[optB88-vdW//rev-vdW-DF2] reaction MoCp(CO)2(NO)* → Mo(CO)2(NO)* + (Cp)* on Mo(110) precovered with 1.7 (Cp) per nm², lateral cell area: 1.75 nm² (remark: the same calculation in rev-vdW-DF2 missed its lab check on clean surfaces' barriers; the barrier may be too high, as the path starts above the reactants' lowest state; the clean surface's value is doubtful): energy of the transition state less that on the clean surface, both relative to the gas = 0.02 eV